DFT results

Crystal & Symmetry & Case & Theory & Volume [Å³ per atom] \\
\hline
ScPt$_{2}$Zn$_{3}$ & P6/mmm & -0.5% biaxial strain in the (0001) plane & PBEsol & 16 \\